Formula & Space group & Case & Theory & Calculated VBM–CBM gap [eV] \\
\hline
CoMoTi & P3m1 & on the lattice of WMoCo & mBEEF & 0.00 \\
NiPdIn2 & Pmmm & Pmmm order & HSE06 & 0.00 \\
FeIn₅ & I4/mcm & - & HSE06 & 0.00 \\
AgNiTi₄ & P4/mmm & +2% biaxial strain in the (110) plane, other dimensions held & HSE06 & 0.00 \\